## Mg₃Pd₂Ag₃ (P6̄2m)
HISS results
density of states within about 0.4 eV of the Fermi level: 0.266 states/eV per atom

## La₂YMn₄Sn₄ (Immm)
GGA-PBEsol results
remark: not the ground state
density of states within about 0.4 eV of the Fermi level: 1.010 states/eV per atom
spin polarisation near the Fermi level: -40.79 %
highest zone-centre vibration of the computed cell: 218.0 cm⁻¹
largest spin moment on one atom: 3.316 μB
energy of mixing from La3Mn4Sn4 and Y3Mn4Sn4 in the Immm structure: 3.530 meV/atom